First-principles data

r²SCAN+D3(BJ) run on La2InSbTe6 in Cm finished: atomic volume = 36.9 Å³ per atom
HSE06 run on Ir₂Cu₃ in C2/m finished: atomic volume = 13.0 Å³ per atom
r²SCAN+SOC run on ZrTiAs in I4/mmm finished: atomic volume = 17.7 Å³ per atom
PET-MAD-S 1.6+D3(BJ) (machine-learned potential) run on Cs2AgRhF6 in Fm-3m finished: atomic volume = 17.1 Å³ per atom
PET-OMat-S (machine-learned potential) run on YTiF₆ in Fm3̄m finished: atomic volume = 18.1 Å³ per atom
optB88-vdW run on SrCaCl₂Br₂ in P1̄ finished: atomic volume = 30.2 Å³ per atom
PBEsol run on BaPbMo2O8 in I-4 finished: atomic volume = 15.5 Å³ per atom
PET-OMat-S (machine-learned potential) run on RbTlCuAuI₄ in C2, -1% uniaxial strain along [100] finished: atomic volume = 42.8 Å³ per atom
r2SCAN run on K2SrLa3Ca6 in I4mm finished: atomic volume = 47.4 Å³ per atom
PET-OMat-S (machine-learned potential) run on PbAs₂O₆ in P3̄1m finished: atomic volume = 13.3 Å³ per atom
PET-OMat-S (machine-learned potential) run on Sr₃SeTe₂ in Immm finished: atomic volume = 35.8 Å³ per atom
PET-OMat-S (machine-learned potential) run on Li3AsO4 in I-42m finished: atomic volume = 10.8 Å³ per atom